formula  case  functional  remark  initial-state Ga 1s binding-energy shift (relative to its element's mean in the defect-free film) [eV]  initial-state Ga 1s binding-energy shift (relative to the same atom without the defect) [eV]
amorphous Ga-Zn-O with Ga:Zn = 1:5  Ga atom (neighbours O at 1.79, 1.86 and 1.90 Å; H at 1.59 Å; nearest metal Zn at 3.00 Å; 1.59 Å from the defect) at an O vacancy holding one H (charge -1; as H on metal; the missing O was bonded to 1 Ga and 3 Zn; nearest metals Ga at 1.7 Å, Zn at 1.8 Å, Zn at 2.3 Å, Zn at 2.6 Å and Zn at 3.1 Å)  r²SCAN  not checked against measurements; a learned potential made the glass; it may ionize in a larger cell; metals trap two of the electrons, and in HSE06 such forms are almost never as stable as charge +1; without the cell's charged background, about 0.2 eV higher per unit of positive charge; with the core hole its sign may differ  0.06  0.02
amorphous Ga-Zn-O with Ga:Zn = 1:1  Ga atom (bonded to 4 O; 3.55 Å from the defect) (the lower in shift of 2 such) at interstitial H (charge +1; as a hydroxyl; nearest metals Zn at 2.4 Å, Ga at 2.4 Å, Zn at 2.4 Å, Ga at 2.6 Å and Zn at 3.0 Å)  r²SCAN  not checked against measurements; a learned potential made the glass; without the cell's charged background, about 0.2 eV higher per unit of positive charge; with the core hole its sign may differ  0.14  0.03
amorphous Ga-Zn oxide (Ga:Zn = 2:1)  Ga atom (bonded to 4 O; 3.82 Å from the defect) at an O vacancy (charge +2; the missing O was bonded to 3 Ga; nearest metals Ga at 1.7 Å, Ga at 1.9 Å, Ga at 2.5 Å, Ga at 3.3 Å and Zn at 3.3 Å)  r²SCAN  not checked against measurements; a learned potential made the glass; includes a lasting rearrangement of the glass; without the cell's charged background, about 0.2 eV higher per unit of positive charge; with the core hole its sign may differ  -0.20  0.02
amorphous In-Ga-Zn oxide (In:Ga:Zn = 1:4:1)  Ga atom (bonded to 5 O; 3.28 Å from the defect) at an O vacancy holding one H (charge -1; as H on metal; the missing O was bonded to 1 In and 3 Ga; nearest metals Ga at 1.8 Å, Ga at 2.0 Å, In at 2.5 Å, Ga at 2.5 Å and Ga at 3.1 Å)  r²SCAN  not checked against measurements; a learned potential made the glass; metals trap two of the electrons, and in HSE06 such forms are almost never as stable as charge +1; without the cell's charged background, about 0.2 eV higher per unit of positive charge; with the core hole its sign may differ  0.19  0.12
amorphous Ga-Zn-O with Ga:Zn = 5:1  Ga atom (bonded to 5 O; 3.58 Å from the defect) at interstitial H (charge +1; as a hydroxyl; nearest metals Ga at 2.5 Å, Ga at 2.6 Å, Ga at 2.6 Å, Ga at 2.7 Å and Ga at 3.3 Å)  r²SCAN  not checked against measurements; a learned potential made the glass; includes a lasting rearrangement of the glass; without the cell's charged background, about 0.2 eV higher per unit of positive charge; with the core hole its sign may differ  0.29  -0.05
amorphous In-Ga-O with In:Ga = 1:2  Ga atom (bonded to 4 O; 3.88 Å from the defect) at an O vacancy (charge 0; the missing O was bonded to 1 In and 2 Ga; nearest metals Ga at 1.2 Å, In at 2.2 Å, Ga at 2.6 Å, Ga at 2.8 Å and Ga at 3.5 Å)  r²SCAN  not checked against measurements; a learned potential made the glass; with the core hole its sign may differ  0.02  0.08
amorphous InGaZnO4 (cooled at 3 K/ps)  Ga atom (bonded to 4 O; 3.92 Å from the defect) at an O vacancy holding one H (charge -1; as H on metal; the missing O was bonded to 2 In and 1 Zn; nearest metals In at 1.8 Å, In at 1.9 Å, Zn at 2.2 Å, Ga at 3.3 Å and Zn at 3.5 Å)  r²SCAN  not checked against measurements; a learned potential made the glass; it may ionize in a larger cell; metals trap two of the electrons, and in HSE06 such forms are almost never as stable as charge +1; without the cell's charged background, about 0.2 eV higher per unit of positive charge; with the core hole its sign may differ  -0.04  -0.04
amorphous In-Ga-O with In:Ga = 1:1  Ga atom (bonded to 5 O; 3.98 Å from the defect) at an O vacancy (charge +2; the missing O was bonded to 1 In and 2 Ga; nearest metals Ga at 1.8 Å, In at 1.9 Å, Ga at 2.9 Å, Ga at 3.2 Å and In at 3.7 Å)  r²SCAN  not checked against measurements; a learned potential made the glass; without the cell's charged background, about 0.2 eV higher per unit of positive charge; with the core hole its sign may differ  0.05  -0.09
amorphous Ga2O3  Ga atom (bonded to 5 O; 3.47 Å from the defect) at interstitial H (charge -1; as a hydroxyl; nearest metals Ga at 2.5 Å, Ga at 2.5 Å, Ga at 2.7 Å, Ga at 2.9 Å and Ga at 3.1 Å)  r²SCAN  not checked against measurements; a learned potential made the glass; metals trap two of the electrons; without the cell's charged background, about 0.2 eV higher per unit of positive charge; with the core hole its sign may differ  0.24  0.06
amorphous In-Ga-O with In:Ga = 1:5  Ga atom (bonded to 5 O; 3.95 Å from the defect) (the lower in shift of 2 such) at an O vacancy holding one H (charge -1; as H on metal; the missing O was bonded to 3 Ga; nearest metals Ga at 1.8 Å, Ga at 1.8 Å, Ga at 2.6 Å, Ga at 3.4 Å and Ga at 3.5 Å)  r²SCAN  not checked against measurements; a learned potential made the glass; metals trap two of the electrons, and in HSE06 such forms are almost never as stable as charge +1; includes a lasting rearrangement of the glass; without the cell's charged background, about 0.2 eV higher per unit of positive charge; with the core hole its sign may differ  0.01  -0.12
amorphous In-Ga oxide (In:Ga = 3:1)  Ga atom (bonded to 5 O; 3.73 Å from the defect) at an O vacancy holding two H (charge 0; as two H on metals; the missing O was bonded to 3 In and 1 Ga; nearest metals Ga at 2.1 Å, In at 2.2 Å, In at 2.2 Å, In at 2.3 Å and In at 3.6 Å)  r²SCAN  not checked against measurements; a learned potential made the glass; with the core hole its sign may differ  -0.12  -0.03
a-In–Ga–Zn–O with cation ratio In:Ga:Zn = 1:3:6  Ga atom (bonded to 5 O; 3.02 Å from the defect) at an O vacancy holding two H (charge 0; as two H on metals; the missing O was bonded to 3 In and 1 Zn; nearest metals Zn at 2.3 Å, In at 2.3 Å, In at 2.4 Å, In at 2.5 Å and In at 3.0 Å)  r²SCAN  not checked against measurements; a learned potential made the glass; with the core hole its sign may differ  -0.26  -0.12
a-In–Ga–Zn–O with cation ratio In:Ga:Zn = 3:2:1  Ga atom (bonded to 5 O; 2.38 Å from the defect) at an O vacancy with two H 2.1 and 4.1 Å away (charge +2; as one H on metal and a hydroxyl; the missing O was bonded to 1 In and 2 Ga; the metals nearest to the vacant site are Ga at 2.4 Å, In at 2.5 Å, Ga at 2.6 Å, In at 3.2 Å and In at 3.3 Å)  r²SCAN  not checked against measurements; a learned potential made the glass; without the cell's charged background, about 0.2 eV higher per unit of positive charge; with the core hole its sign may differ  0.33  0.28
amorphous In-Ga-Zn oxide (In:Ga:Zn = 2:3:1)  Ga atom (bonded to 4 O; 2.57 Å from the defect) at an O vacancy (charge +2; the missing O was bonded to 3 In and 1 Ga; nearest metals In at 2.4 Å, In at 2.4 Å, In at 2.5 Å, Ga at 2.6 Å and Ga at 2.6 Å)  r²SCAN  not checked against measurements; a learned potential made the glass; includes a lasting rearrangement of the glass; without the cell's charged background, about 0.2 eV higher per unit of positive charge; with the core hole its sign may differ  0.12  0.36
amorphous Ga-Zn-O with Ga:Zn = 1:2  Ga atom (bonded to 4 O; 2.46 Å from the defect) at interstitial H (charge -1; as a hydroxyl; nearest metals Ga at 2.5 Å, Zn at 2.6 Å, Zn at 2.7 Å, Zn at 2.8 Å and Ga at 2.8 Å)  r²SCAN  not checked against measurements; a learned potential made the glass; metals trap two of the electrons, and in HSE06 such forms are almost never as stable as charge +1; without the cell's charged background, about 0.2 eV higher per unit of positive charge; with the core hole its sign may differ  0.18  0.50
a-In–Ga–Zn–O with cation ratio In:Ga:Zn = 2:1:2  Ga atom (bonded to 4 O; 3.52 Å from the defect) at an O vacancy holding two H (charge +2; as one H on metal and a hydroxyl; the missing O was bonded to 2 In and 1 Zn; nearest metals In at 1.8 Å, Zn at 2.5 Å, Zn at 2.7 Å, In at 2.8 Å and Zn at 3.2 Å)  r²SCAN  not checked against measurements; a learned potential made the glass; the structure isn't a minimum in HSE06; includes a lasting rearrangement of the glass; without the cell's charged background, about 0.2 eV higher per unit of positive charge; with the core hole its sign may differ  0.02  -0.07
amorphous In-Ga-O with In:Ga = 2:1  Ga atom (bonded to 5 O; 3.38 Å from the defect) at interstitial H (charge -1; as a hydroxyl; nearest metals In at 2.1 Å, In at 2.4 Å, In at 2.4 Å, In at 2.7 Å and In at 2.8 Å)  r²SCAN  not checked against measurements; a learned potential made the glass; the structure isn't a minimum in HSE06; it may ionize in a larger cell; metals trap two of the electrons, and in HSE06 such forms are almost never as stable as charge +1; without the cell's charged background, about 0.2 eV higher per unit of positive charge; with the core hole its sign may differ  0.13  0.09
a-In–Ga–Zn–O with cation ratio In:Ga:Zn = 1:3:2  Ga atom (bonded to 4 O; 3.77 Å from the defect) at an O vacancy (charge 0; the missing O was bonded to 2 Ga and 1 Zn; nearest metals Ga at 1.5 Å, Ga at 1.6 Å, Zn at 1.9 Å, Ga at 3.5 Å and Zn at 3.5 Å)  r²SCAN  not checked against measurements; a learned potential made the glass; with the core hole its sign may differ  -0.01  -0.09